Simulation summary

Formula	Symmetry	System	Method	Ionization potential [eV]
MgTe	Fm-3m	(001) surface, 9.0 Å film	PBE+D3	5.03
ordered Si₀.₅Sn₀.₅	Pmma	(001) face, 18.3-Å-thick slab passivated with hydrogen	DFT-r2SCAN	4.36